1. BaCaAg$_{2}$TeSF$_{2}$ (No. 44): PBEsol+D3(BJ) hole effective mass (harmonic mean over directions) 0.576 mₑ
2. BaNi$_{3}$ (No. 166): r2SCAN meta-GGA density of states within about 0.2 eV of the Fermi energy 0.867 states/eV per atom, average electron speed at the Fermi level 3.000 10⁵ m/s
3. ScAgP$_{2}$O$_{7}$ (No. 5), $\mathrm{Cu_{i}}^{0}$, 33-atom simulation cell: HSE06 hybrid DFT (remark: doubtful: a missing or small moment may come from starting with too little spin, or none) calculated widest DOS gap near the Fermi level E$_{F}$ 3.603 eV, calculated gap between the highest occupied and lowest unoccupied levels 0.000 eV, net magnetic moment of the simulation cell (spin only) 0.000 μ_B, largest single-site spin moment (m$_{max}$) 0.000 μ_B
4. Hf3Zr2Ti2N7 (C2/m), (001) surface, 13.9 Å film: DFT (PBEsol) density of states within about 0.2 eV of the Fermi energy 0.414 states/eV per atom
5. TaMo3Se7Te (P3m1), P substituting for Te, 1 in 4: rVV10 (remark: doubtful: the cells may differ in a second way, such as a distortion that only some of them made, so their differences needn't come from the stated change) density of states within about 0.4 eV of the Fermi energy 0.351 states/eV per atom
6. MgInVO$_{4}$ (No. 74): r2SCAN meta-GGA lattice parameter a 6.040 Å, length of lattice vector b 6.206 Å, length of lattice vector c 8.806 Å
7. Sn$_{2}$Ge$_{3}$ (No. 80), $\mathrm{V_{Sn}}^{0}$, 30-atom cell, Sn-rich growth conditions: HSE06 hybrid DFT (remark: doubtful: it includes the strain energy of another functional's geometry) energy of formation 2.7 eV
8. CsAuTe$_{2}$Se (No. 15): DFT (PBEsol) E$_{f}$ -0.4 eV/atom